First-principles data

Q: What does DD-PBE0+SOC give for Br4 I2 In1 Mg1 Tl1 (C2)?
A: The theoretical smallest direct gap is 3.598 eV.

Task: estimate the HSE06+D3(BJ) result for ZrS2 (R-3m).
Answer: theoretical smallest direct gap 2.293 eV